compound  case  functional  remark  energy of reaction with all species adsorbed separately [eV]
the reaction CH2* → CH* + H* on Ir(111) precovered with 5.8 I per nm²  1.03 nm² cell  rev-vdW-DF2  not checked against measurements; an adsorbed state may be short-lived  -0.65
the reaction cyclo[CH(CH2CH3)CH2CH2CH2CH2CH2]* → cyclo[C(CH2CH3)CH2CH2CH2CH2CH2]* + H* on Ru(10-15)  -  optB88-vdW//rev-vdW-DF2  not checked against measurements  -0.15